Calculated properties

formula	symmetry	case	functional	net μ_spin per cell [Bohr magnetons]	maximum local spin moment [Bohr magnetons]
Cu2WP2Cl2	-	neutral vacant Cl site (Va_{Cl}) in a sheet, 28-atom supercell	PBE	1	0.400
RbBF4	Cmcm	Zn substituting for B, 1 in 6	PBE+D3	1	0.209